{"compound": "amorphous indium-zinc oxide (2:1 In:Zn)", "system": "O atom (neighbours Zn at 1.91 Å (which has 4 O), Zn at 1.93 Å (4 O), In at 2.10 Å (6 O)), quenched sample no. 5, free of defects, convolved with a 1 eV broadening function, energies calibrated on the observed peak of ZnO", "method": "r2SCAN with half a core hole", "remark": "such values missed their lab check; a learned potential made the glass", "E_onset (O K-edge, σ = 0.25 Mb) [eV]": 531.04, "normalized first moment of the O K-edge XAS spectrum over 528–548 eV [eV]": 538.56, "X-ray absorption peak energy Ep (O K edge, 1st of 4 peaks) [eV]": 533.5, "O K-edge NEXAFS peak energy (2nd peak out of 4) [eV]": 535.2, "O K-edge photoabsorption peak location (no. 3 of 4) [eV]": 540.4, "E_peak (O K-edge XAS, peak 4 of 4) [eV]": 543.4}
{"compound": "amorphous 3:1:1 indium-gallium-zinc oxide", "system": "O atom (neighbours Zn at 1.94 Å (which has 4 O), Zn at 1.95 Å (5 O), In at 2.08 Å (6 O), In at 2.45 Å (6 O)), quenched sample no. 6, free of defects, convolved with a 1 eV broadening function, energies calibrated on the observed peak of ZnO", "method": "LAK with a full core hole on r2SCAN geometries", "remark": "such values missed their lab check; a learned potential made the glass", "E_onset (O K-edge, σ = 0.25 Mb) [eV]": 531.41, "normalized first moment of the O K-edge XAS spectrum over 528–548 eV [eV]": 538.40, "X-ray absorption peak energy Ep (O K edge, 1st of 4 peaks) [eV]": 533.3, "O K-edge NEXAFS peak energy (2nd peak out of 4) [eV]": 535.6, "O K-edge photoabsorption peak location (no. 3 of 4) [eV]": 537.6, "E_peak (O K-edge XAS, peak 4 of 4) [eV]": 539.8}
{"compound": "amorphous gallium-zinc oxide (1:2 Ga:Zn)", "system": "O atom (of a hydroxyl; neighbours Ga at 1.89 Å (which has 4 O), Zn at 2.03 Å (4 O); H at 0.999 Å; 1.0 Å from the defect) at interstitial H (charge +1; as a hydroxyl; nearest metals Ga at 2.4 Å, Zn at 2.4 Å, Zn at 2.5 Å, Zn at 2.9 Å and Zn at 3.0 Å), 1 eV line broadening, absolute energy scale set by the measured peak of ZnO", "method": "r2SCAN with a full core hole", "remark": "such values missed their lab check; a learned potential made the glass; includes a lasting rearrangement of the glass", "E_onset (O K-edge, σ = 0.25 Mb) [eV]": 533.42, "normalized first moment of the O K-edge XAS spectrum over 528–548 eV [eV]": 539.57, "photon energy at the only peak of the oxygen K-edge X-ray absorption spectrum [eV]": 539.4}
{"compound": "amorphous 1:4:1 indium-gallium-zinc oxide", "system": "O atom (neighbours Ga at 1.80 Å (which has 4 O), Ga at 2.03 Å (3 O), In at 2.11 Å (5 O); 3.17 Å from the defect) at an O vacancy (charge 0; the missing O was bonded to 1 In and 3 Ga; nearest metals Ga at 1.5 Å, Ga at 2.0 Å, Ga at 2.4 Å, In at 2.5 Å and Ga at 3.2 Å), 1 eV line broadening, absolute energy scale set by the measured peak of ZnO", "method": "r2SCAN with half a core hole", "remark": "such values missed their lab check; a learned potential made the glass", "E_onset (O K-edge, σ = 0.25 Mb) [eV]": 531.80, "normalized first moment of the O K-edge XAS spectrum over 528–548 eV [eV]": 538.71, "X-ray absorption peak energy Ep (O K edge, 1st of 3 peaks) [eV]": 533.7, "O K-edge NEXAFS peak energy (2nd peak out of 3) [eV]": 536.9, "O K-edge photoabsorption peak location (no. 3 of 3) [eV]": 544.5}
{"compound": "amorphous In-Ga-Zn oxide (In:Ga:Zn = 10:1:1)", "system": "O atom (neighbours Zn at 1.91 Å (which has 4 O), In at 2.13 Å (6 O), In at 2.21 Å (5 O), In at 2.50 Å (6 O)), defect-free, quenched sample 7, 1 eV broadening, energy scale calibrated to ZnO's measured peak", "method": "LAK with a full core hole on r2SCAN geometries", "remark": "such values missed their lab check; a learned potential made the glass", "E_onset (O K-edge, σ = 0.25 Mb) [eV]": 531.18, "normalized first moment of the O K-edge XAS spectrum over 528–548 eV [eV]": 538.25, "X-ray absorption peak energy Ep (O K edge, 1st of 2 peaks) [eV]": 533.3, "O K-edge NEXAFS peak energy (2nd peak out of 2) [eV]": 538.8}
{"compound": "amorphous 1:3:6 indium-gallium-zinc oxide", "system": "O atom (neighbours Ga at 1.85 Å (which has 4 O), Zn at 1.90 Å (4 O), Zn at 1.91 Å (4 O)), quenched sample no. 6, free of defects, convolved with a 1 eV broadening function, energies calibrated on the observed peak of ZnO", "method": "r2SCAN with half a core hole", "remark": "such values missed their lab check; a learned potential made the glass", "E_onset (O K-edge, σ = 0.25 Mb) [eV]": 531.95, "normalized first moment of the O K-edge XAS spectrum over 528–548 eV [eV]": 539.00, "X-ray absorption peak energy Ep (O K edge, 1st of 3 peaks) [eV]": 537.0, "O K-edge NEXAFS peak energy (2nd peak out of 3) [eV]": 540.5, "O K-edge photoabsorption peak location (no. 3 of 3) [eV]": 546.3}
{"compound": "amorphous 3:2:1 indium-gallium-zinc oxide", "system": "O atom (neighbours Ga at 1.87 Å (which has 5 O), In at 2.11 Å (6 O), In at 2.12 Å (6 O)), quenched sample no. 7, free of defects, convolved with a 1 eV broadening function, energies calibrated on the observed peak of ZnO", "method": "r2SCAN with half a core hole", "remark": "such values missed their lab check; a learned potential made the glass", "E_onset (O K-edge, σ = 0.25 Mb) [eV]": 532.02, "normalized first moment of the O K-edge XAS spectrum over 528–548 eV [eV]": 538.77, "X-ray absorption peak energy Ep (O K edge, 1st of 2 peaks) [eV]": 534.4, "O K-edge NEXAFS peak energy (2nd peak out of 2) [eV]": 538.4}
{"compound": "amorphous indium-zinc oxide (1:3 In:Zn)", "system": "O atom (neighbours Zn at 2.01 Å (which has 4 O), Zn at 2.05 Å (4 O), Zn at 2.06 Å (4 O), In at 2.18 Å (5 O)), quenched sample no. 5, free of defects, convolved with a 1 eV broadening function, energies calibrated on the observed peak of ZnO", "method": "LAK with a full core hole on r2SCAN geometries", "remark": "such values missed their lab check; a learned potential made the glass", "E_onset (O K-edge, σ = 0.25 Mb) [eV]": 531.50, "normalized first moment of the O K-edge XAS spectrum over 528–548 eV [eV]": 538.42, "X-ray absorption peak energy Ep (O K edge, 1st of 3 peaks) [eV]": 533.5, "O K-edge NEXAFS peak energy (2nd peak out of 3) [eV]": 538.9, "O K-edge photoabsorption peak location (no. 3 of 3) [eV]": 544.1}
{"compound": "amorphous Ga-Zn oxide (Ga:Zn = 1:5)", "system": "O atom (neighbours Zn at 1.87 Å (which has 4 O), Zn at 2.00 Å (4 O), Zn at 2.04 Å (4 O), Zn at 2.05 Å (4 O)), defect-free, quenched sample 7, 1 eV broadening, energy scale calibrated to ZnO's measured peak", "method": "LAK with a full core hole on r2SCAN geometries", "remark": "such values missed their lab check; a learned potential made the glass", "E_onset (O K-edge, σ = 0.25 Mb) [eV]": 531.61, "normalized first moment of the O K-edge XAS spectrum over 528–548 eV [eV]": 538.94, "X-ray absorption peak energy Ep (O K edge, 1st of 4 peaks) [eV]": 533.6, "O K-edge NEXAFS peak energy (2nd peak out of 4) [eV]": 537.7, "O K-edge photoabsorption peak location (no. 3 of 4) [eV]": 540.6, "E_peak (O K-edge XAS, peak 4 of 4) [eV]": 544.9}
{"compound": "amorphous In-Zn oxide (In:Zn = 1:2)", "system": "O atom (of those within 4 Å) whose 1s level changes most at an O vacancy (charge 0)", "method": "r2SCAN with half a core hole", "remark": "such values missed their lab check; a learned potential made the glass; some sites may ionize in a larger cell; some sites aren't minima in HSE06; some sites include a lasting rearrangement of the glass", "⟨E_onset⟩ of O K-edge XAS over the 9 sites bound to 1 In and 3 Zn (σ = 0.25 Mb, 1 eV smearing, energy scale set by the measured ZnO peak) [eV]": 531.40, "O K-edge NEXAFS centroid position (528 to 548 eV, broadened by 1 eV, energy axis calibrated on the experimental ZnO peak, mean of 26 absorbing sites) [eV]": 538.56, "lowest O K-edge XAS centroid among 26 sites (528–548 eV window, 1 eV broadening, aligned to the experimental peak of ZnO) [eV]": 538.09, "O K-edge absorption centroid (528–548 eV, 1 eV broadening, calibrated to the measured ZnO peak, maximum over 26 sites) [eV]": 538.99, "1σ spread of the O K-edge absorption centroid over 26 sites [eV]": 0.24, "O K-edge XAS centroid (528–548 eV, 1 eV broadening, calibrated to the measured ZnO peak), averaged over the 8 sites bonded to 2 In and 2 Zn [eV]": 538.40}
{"compound": "amorphous In-Ga oxide (In:Ga = 3:1)", "system": "O atom (neighbours In at 2.06 Å (which has 5 O), In at 2.09 Å (4 O), In at 2.14 Å (6 O); 3.53 Å from the defect) at an O vacancy (charge +2; the missing O was bonded to 3 In; nearest metals In at 2.5 Å, In at 2.6 Å, In at 2.9 Å, Ga at 3.1 Å and In at 3.2 Å), 1 eV broadening, energy scale calibrated to ZnO's measured peak", "method": "LAK with a full core hole on r2SCAN geometries", "remark": "such values missed their lab check; a learned potential made the glass; includes a lasting rearrangement of the glass", "E_onset (O K-edge, σ = 0.25 Mb) [eV]": 530.99, "normalized first moment of the O K-edge XAS spectrum over 528–548 eV [eV]": 538.25, "X-ray absorption peak energy Ep (O K edge, 1st of 5 peaks) [eV]": 532.5, "O K-edge NEXAFS peak energy (2nd peak out of 5) [eV]": 536.3, "O K-edge photoabsorption peak location (no. 3 of 5) [eV]": 540.8, "E_peak (O K-edge XAS, peak 4 of 5) [eV]": 544.3}
{"compound": "amorphous 2:1:3 indium-gallium-zinc oxide", "system": "O atom (neighbours Ga at 1.90 Å (which has 4 O), Zn at 2.04 Å (4 O), Zn at 2.19 Å (4 O), In at 2.21 Å (5 O); 2.19 Å from the defect) at an O vacancy (charge 0; the missing O was bonded to 3 In and 1 Zn; nearest metals In at 2.2 Å, In at 2.3 Å, Zn at 2.4 Å, Zn at 3.2 Å and Zn at 3.2 Å), 1 eV line broadening, absolute energy scale set by the measured peak of ZnO", "method": "r2SCAN with half a core hole", "remark": "such values missed their lab check; a learned potential made the glass; it may ionize in a larger cell; includes a lasting rearrangement of the glass", "E_onset (O K-edge, σ = 0.25 Mb) [eV]": 531.95, "normalized first moment of the O K-edge XAS spectrum over 528–548 eV [eV]": 538.53, "X-ray absorption peak energy Ep (O K edge, 1st of 2 peaks) [eV]": 535.2, "O K-edge NEXAFS peak energy (2nd peak out of 2) [eV]": 546.3}
{"compound": "amorphous In-Ga oxide (In:Ga = 1:5)", "system": "O atom (neighbours Ga at 1.75 Å (which has 4 O), Ga at 1.76 Å (4 O); 1.56 Å from the defect) at an O vacancy (charge +2; the missing O was bonded to 2 Ga; nearest metals Ga at 2.7 Å, Ga at 2.7 Å, Ga at 2.9 Å, Ga at 2.9 Å and Ga at 3.4 Å), 1 eV broadening, energy scale calibrated to ZnO's measured peak", "method": "LAK with a full core hole on r2SCAN geometries", "remark": "such values missed their lab check; a learned potential made the glass; includes a lasting rearrangement of the glass", "E_onset (O K-edge, σ = 0.25 Mb) [eV]": 531.46, "normalized first moment of the O K-edge XAS spectrum over 528–548 eV [eV]": 538.60, "X-ray absorption peak energy Ep (O K edge, 1st of 4 peaks) [eV]": 533.5, "O K-edge NEXAFS peak energy (2nd peak out of 4) [eV]": 536.7, "O K-edge photoabsorption peak location (no. 3 of 4) [eV]": 542.6, "E_peak (O K-edge XAS, peak 4 of 4) [eV]": 547.3}
{"compound": "amorphous indium-zinc oxide (5:1 In:Zn)", "system": "O atom (neighbours In at 2.05 Å (which has 4 O), In at 2.07 Å (5 O), In at 2.11 Å (5 O); 2.75 Å from the defect) at an O vacancy (charge 0; the missing O was bonded to 3 In; nearest metals In at 1.9 Å, In at 2.5 Å, In at 2.5 Å, In at 3.1 Å and In at 3.3 Å), 1 eV line broadening, absolute energy scale set by the measured peak of ZnO", "method": "LAK with a full core hole on r2SCAN geometries", "remark": "such values missed their lab check; a learned potential made the glass; it may ionize in a larger cell", "E_onset (O K-edge, σ = 0.25 Mb) [eV]": 531.52, "normalized first moment of the O K-edge XAS spectrum over 528–548 eV [eV]": 538.33, "X-ray absorption peak energy Ep (O K edge, 1st of 3 peaks) [eV]": 532.9, "O K-edge NEXAFS peak energy (2nd peak out of 3) [eV]": 535.7, "O K-edge photoabsorption peak location (no. 3 of 3) [eV]": 538.8}
{"compound": "amorphous Ga2O3", "system": "O atom (of a hydroxyl; neighbours Ga at 2.05 Å (which has 6 O), Ga at 2.12 Å (5 O), Ga at 2.19 Å (5 O); H at 0.979 Å; 0.98 Å from the defect) at interstitial H (charge +1; as a hydroxyl; nearest metals Ga at 2.5 Å, Ga at 2.5 Å, Ga at 2.6 Å, Ga at 2.8 Å and Ga at 2.8 Å), 1 eV broadening, energy scale calibrated to ZnO's measured peak", "method": "r2SCAN with a full core hole", "remark": "such values missed their lab check; a learned potential made the glass", "E_onset (O K-edge, σ = 0.25 Mb) [eV]": 534.30, "normalized first moment of the O K-edge XAS spectrum over 528–548 eV [eV]": 539.46, "photon energy at the only peak of the oxygen K-edge X-ray absorption spectrum [eV]": 536.6}
{"compound": "amorphous indium-gallium oxide (1:2 In:Ga)", "system": "O atom (neighbours Ga at 2.02 Å (which has 4 O), In at 2.10 Å (5 O), Ga at 2.20 Å (5 O), In at 2.23 Å (5 O); 2.4 Å from the defect) at an O vacancy (charge 0; the missing O was bonded to 3 In and 1 Ga; nearest metals Ga at 1.8 Å, In at 2.0 Å, In at 2.0 Å, In at 2.8 Å and In at 3.6 Å), 1 eV line broadening, absolute energy scale set by the measured peak of ZnO", "method": "LAK with a full core hole on r2SCAN geometries", "remark": "such values missed their lab check; a learned potential made the glass", "E_onset (O K-edge, σ = 0.25 Mb) [eV]": 531.48, "normalized first moment of the O K-edge XAS spectrum over 528–548 eV [eV]": 538.23, "X-ray absorption peak energy Ep (O K edge, 1st of 4 peaks) [eV]": 533.1, "O K-edge NEXAFS peak energy (2nd peak out of 4) [eV]": 537.4, "O K-edge photoabsorption peak location (no. 3 of 4) [eV]": 540.8, "E_peak (O K-edge XAS, peak 4 of 4) [eV]": 544.3}
{"compound": "amorphous 1:1:2 indium-gallium-zinc oxide", "system": "O atom (neighbours Ga at 1.91 Å (which has 3 O), Zn at 2.11 Å (4 O), In at 2.12 Å (5 O), In at 2.31 Å (6 O); 2.36 Å from the defect) at an O vacancy (charge 0; the missing O was bonded to 1 In, 1 Ga and 1 Zn; nearest metals Ga at 1.4 Å, In at 1.8 Å, Zn at 2.4 Å, Zn at 3.2 Å and Zn at 3.3 Å), 1 eV line broadening, absolute energy scale set by the measured peak of ZnO", "method": "LAK with a full core hole on r2SCAN geometries", "remark": "such values missed their lab check; a learned potential made the glass", "E_onset (O K-edge, σ = 0.25 Mb) [eV]": 531.26, "normalized first moment of the O K-edge XAS spectrum over 528–548 eV [eV]": 538.62, "X-ray absorption peak energy Ep (O K edge, 1st of 3 peaks) [eV]": 532.4, "O K-edge NEXAFS peak energy (2nd peak out of 3) [eV]": 536.8, "O K-edge photoabsorption peak location (no. 3 of 3) [eV]": 538.7}
{"compound": "amorphous gallium-zinc oxide (1:1 Ga:Zn)", "system": "O atom (neighbours Ga at 1.84 Å (which has 4 O), Zn at 1.90 Å (4 O), Zn at 1.92 Å (5 O)), quenched sample no. 4, free of defects, convolved with a 1 eV broadening function, energies calibrated on the observed peak of ZnO", "method": "r2SCAN with a full core hole", "remark": "such values missed their lab check; a learned potential made the glass", "E_onset (O K-edge, σ = 0.25 Mb) [eV]": 532.48, "normalized first moment of the O K-edge XAS spectrum over 528–548 eV [eV]": 538.64, "X-ray absorption peak energy Ep (O K edge, 1st of 3 peaks) [eV]": 534.7, "O K-edge NEXAFS peak energy (2nd peak out of 3) [eV]": 536.3, "O K-edge photoabsorption peak location (no. 3 of 3) [eV]": 540.6}
{"compound": "amorphous In-Ga-Zn oxide (In:Ga:Zn = 1:3:2)", "system": "O atom (neighbours Ga at 1.89 Å (which has 4 O), Zn at 1.93 Å (3 O), Ga at 1.96 Å (5 O); 2.99 Å from the defect) at an O vacancy (charge 0; the missing O was bonded to 2 Ga and 1 Zn; nearest metals Ga at 1.5 Å, Ga at 1.6 Å, Zn at 1.9 Å, Ga at 3.5 Å and Zn at 3.5 Å), 1 eV broadening, energy scale calibrated to ZnO's measured peak", "method": "LAK with a full core hole on r2SCAN geometries", "remark": "such values missed their lab check; a learned potential made the glass", "E_onset (O K-edge, σ = 0.25 Mb) [eV]": 531.63, "normalized first moment of the O K-edge XAS spectrum over 528–548 eV [eV]": 538.45, "X-ray absorption peak energy Ep (O K edge, 1st of 4 peaks) [eV]": 534.8, "O K-edge NEXAFS peak energy (2nd peak out of 4) [eV]": 537.3, "O K-edge photoabsorption peak location (no. 3 of 4) [eV]": 539.9, "E_peak (O K-edge XAS, peak 4 of 4) [eV]": 543.8}
{"compound": "low-density a-InGaZnO4 (ρ = 5.24 g/cm³)", "system": "O atom (of those within 4 Å) whose 1s level changes most at an O vacancy (charge +2)", "method": "r2SCAN with half a core hole", "remark": "such values missed their lab check; a learned potential made the glass; some sites aren't minima in HSE06; most sites include a lasting rearrangement of the glass", "photon energy at which the O K-edge absorption cross-section rises to 0.25 Mb (mean of 35 sites, 1 eV broadening, calibrated on the experimental ZnO peak) [eV]": 531.61, "O K-edge XANES onset energy (minimum across 35 sites, 0.25 Mb cross-section criterion, 1 eV broadening, energy scale aligned with the measured ZnO peak) [eV]": 530.55, "35-site maximum of the O K-shell photoabsorption threshold Eth (0.25 Mb crossing, 1 eV smearing, calibrated to the experimental ZnO peak position) [eV]": 532.56, "standard deviation (1σ) of the O K-edge absorption onset over 35 sites [eV]": 0.62, "⟨E_onset⟩ of O K-edge XAS over the 3 sites bound to 1 Ga and 2 Zn (σ = 0.25 Mb, 1 eV smearing, energy scale set by the measured ZnO peak) [eV]": 531.68, "⟨E_onset⟩ of O K-edge XAS over the 3 sites bound to 2 In and 1 Ga (σ = 0.25 Mb, 1 eV smearing, energy scale set by the measured ZnO peak) [eV]": 531.51}
{"compound": "amorphous In-Ga-Zn oxide (In:Ga:Zn = 2:1:2)", "system": "O atom (neighbours Ga at 1.88 Å (which has 5 O), Zn at 2.04 Å (4 O), In at 2.18 Å (4 O), In at 2.25 Å (6 O); 2.43 Å from the defect) at an O vacancy (charge +2; the missing O was bonded to 2 In and 1 Zn; nearest metals In at 1.7 Å, In at 2.4 Å, Zn at 2.8 Å, Ga at 3.1 Å and Zn at 3.5 Å), 1 eV broadening, energy scale calibrated to ZnO's measured peak", "method": "LAK with a full core hole on r2SCAN geometries", "remark": "such values missed their lab check; a learned potential made the glass", "E_onset (O K-edge, σ = 0.25 Mb) [eV]": 532.13, "normalized first moment of the O K-edge XAS spectrum over 528–548 eV [eV]": 538.23, "X-ray absorption peak energy Ep (O K edge, 1st of 2 peaks) [eV]": 534.5, "O K-edge NEXAFS peak energy (2nd peak out of 2) [eV]": 537.5}
{"compound": "amorphous 2:3:1 indium-gallium-zinc oxide", "system": "O atom (neighbours Ga at 1.88 Å (which has 5 O), Ga at 1.89 Å (4 O), In at 2.09 Å (6 O), Zn at 2.27 Å (5 O)), quenched sample no. 8, free of defects, convolved with a 1 eV broadening function, energies calibrated on the observed peak of ZnO", "method": "r2SCAN with half a core hole", "remark": "such values missed their lab check; a learned potential made the glass", "E_onset (O K-edge, σ = 0.25 Mb) [eV]": 532.39, "normalized first moment of the O K-edge XAS spectrum over 528–548 eV [eV]": 539.38, "X-ray absorption peak energy Ep (O K edge, 1st of 2 peaks) [eV]": 534.9, "O K-edge NEXAFS peak energy (2nd peak out of 2) [eV]": 539.1}
{"compound": "amorphous In-Zn oxide (In:Zn = 1:1)", "system": "O atom (neighbours Zn at 1.95 Å (which has 4 O), Zn at 2.00 Å (5 O), In at 2.20 Å (6 O), In at 2.35 Å (6 O)), defect-free, quenched sample 6, 1 eV broadening, energy scale calibrated to ZnO's measured peak", "method": "r2SCAN with a full core hole", "remark": "such values missed their lab check; a learned potential made the glass", "E_onset (O K-edge, σ = 0.25 Mb) [eV]": 531.64, "normalized first moment of the O K-edge XAS spectrum over 528–548 eV [eV]": 538.41, "X-ray absorption peak energy Ep (O K edge, 1st of 3 peaks) [eV]": 534.1, "O K-edge NEXAFS peak energy (2nd peak out of 3) [eV]": 540.2, "O K-edge photoabsorption peak location (no. 3 of 3) [eV]": 543.3}
{"compound": "amorphous Ga-Zn oxide (Ga:Zn = 5:1)", "system": "O atom (neighbours Ga at 1.86 Å (which has 5 O), Zn at 1.96 Å (5 O), Zn at 1.97 Å (4 O), Ga at 2.14 Å (5 O)), defect-free, quenched sample 1, 1 eV broadening, energy scale calibrated to ZnO's measured peak", "method": "LAK with a full core hole on r2SCAN geometries", "remark": "such values missed their lab check; a learned potential made the glass", "E_onset (O K-edge, σ = 0.25 Mb) [eV]": 532.56, "normalized first moment of the O K-edge XAS spectrum over 528–548 eV [eV]": 539.37, "X-ray absorption peak energy Ep (O K edge, 1st of 3 peaks) [eV]": 534.6, "O K-edge NEXAFS peak energy (2nd peak out of 3) [eV]": 539.4, "O K-edge photoabsorption peak location (no. 3 of 3) [eV]": 541.5}